Computed values

| Compound | Symmetry | Case | Method | Remark | Result |
|---|---|---|---|---|---|
| wurtzite AlN with compensating vacancies on 4.17% of the cation sites and compensating vacancies on 4.17% of the N sites | - | stress-free, Al46N46 cell | HSE06 | - | static permittivity perpendicular to c (at fixed strain) 7.53; static permittivity along c (at fixed strain) 9.77 |
| 4H-silicon carbide | - | Er replacing C, 4H polytype, C k site, charge state +2, 1 unpaired electron, Er relaxed off-site | r2SCAN | - | displacement of Er from the lattice site 0.99 Å |
| Ar + K system (two neutral atoms in free space) | - | classical trajectories on the repulsive branch of the lowest potential curve found, at the stated c.m. energy | scalar-relativistic PBE0 | not checked against measurements | momentum-transfer cross section (at 100 eV) 3.79 Å²; momentum-transfer cross section (at 300 eV) 2.07 Å²; momentum-transfer cross section (at 1000 eV) 0.917 Å²; momentum-transfer cross section (at 3000 eV) 0.395 Å² |
| the aqueous cleavage of the Si-O bond of Si(NHSiH3)(OSiH3)(OH)-OSiH3 (a cluster model of silicon oxynitride) by F⁻ | - | 3 further explicit waters, etchant at 1 mol/L, associative path | ωB97M-V/SMD//B3LYP-D4 | this method missed its lab check; the change with temperature is unreliable | Gibbs energy barrier at 80 °C (largest rise from the reactants or any minimum reached first) 79.2 kJ/mol; log10 of the Eyring rate per bond in s⁻¹ (80 °C, 1 mol/L of etchant) 1.2 |
| near-interface oxygen vacancy in a-HfO$_2$/a-InGaZnO$_4$ | - | at a depth of 4.4 Å in amorphous HfO$_2$ from interface 2, 3-fold coordinated by Hf | HISS | one site in one model; shallow levels aren't counted; a lower structure may be missing | stable charge across the gap of amorphous InGaZnO4 2 e |
| adsorbed Sn atom (Sn_ad) on free-standing monolayer 1T-SnS$_2$ | - | - | r2SCAN+rVV10+SOC | depends on the cell's size; such values missed their lab check | transition level above valence band (+1/0) 1.36 eV; transition level below conduction band (+1/0) 0.59 eV; transition level relative to the vacuum level (+1/0) -5.75 eV |
| layered hexagonal (held flat) AlN with La on 8.33% of the cation sites | - | clamped to the wurtzite phase's (0001) plane at +1% biaxial strain, one quasi-random Al44La4N48 cell | LDA | not checked against measurements | lattice constant a 3.193 Å; lattice constant c 4.548 Å |
| clean NiSi(010) (Pnma setting, b the shortest axis) | - | O atom (bonded to H and C, and to Si of the surface; donating an H bond to O) of intact adsorbed acetylacetone (enol), coverage 0.89 × 10¹⁴ cm⁻² | RPBE ΔSCF on r2SCAN+rVV10 geometries | its lab check passed, but had no case like this; the thin slab distorts; the surface is metastable, as it has a lower form | core-level O 1s binding energy (from the Fermi level, calibrated to one measured line) 533.29 eV |
| zinc-blende Ge$_{0.5}$Si$_{0.5}$ | - | Ca replacing Si, ordered structure, neutral charge state, off-center Ca | PBEsol (partly with r2SCAN force constants) + T-matrix and Boltzmann transport | the same calculation in r2SCAN missed its lab check; rough, as it's largely extrapolated to long waves; rough, as its electronic state depends on the k-points; the real, disordered material conducts heat much less well; rough, as an atom is too loosely held to be harmonic; rough, as it relaxed to another structure than r2SCAN's; that move may be an artifact of one k-point; rough, as its distortion may be an artifact of one k-point; sensitive to a small gap between the defect's levels | lattice thermal conductivity at 300 K (1e21 defects/cm³) 5.59 W/(m K) |
| a free-standing (101) film of 5 cation layers cut from tetragonal (P42/nmc) Hf0.5Zr0.5O2 | - | indexed on a 3.6 × 3.6 × 5.2 Å cell, Hf and Zr in alternate planes, with 4 H2O taken up on each face per 45 Å² cell | r2SCAN+rVV10 | not checked against measurements; it may have no barrier to the lower form; sensitive to the arrangement of H; only metastable | mean cation Bader charge in cation layer 1 (counted from the face with the higher vacuum level) 2.68 e; mean cation Bader charge in cation layer 2 (counted from the face with the higher vacuum level) 2.68 e; mean cation Bader charge in cation layer 3 (counted from the face with the higher vacuum level) 2.68 e; mean cation Bader charge in cation layer 4 (counted from the face with the higher vacuum level) 2.68 e; mean cation Bader charge in cation layer 5 (counted from the face with the higher vacuum level) 2.68 e |
| ZnInGaO$_4$ (indium gallium zinc oxide) | R3m, rhombohedral | Fe replacing Ga, ordered cell, defect charge +1, 2S = 4 | HSE06 | - | on-site force constant of Fe (softest direction) 22.7 eV/Å²; on-site force constant of Fe (intermediate direction) 22.7 eV/Å²; on-site force constant of Fe (stiffest direction) 25.7 eV/Å² |
| lone F atom on a single substrate-free layer of pristine 2D h-BN | - | at the landing position | rev-vdW-DF2 on r2SCAN+rVV10 geometries | - | net spin moment 1 μB |